Simulation summary

compound, symmetry, functional, mixing energy relative to C and Si in the P63/mmc structure [meV/atom]
Si3C5, P3m1, GFN1-xTB (tight binding), 519.4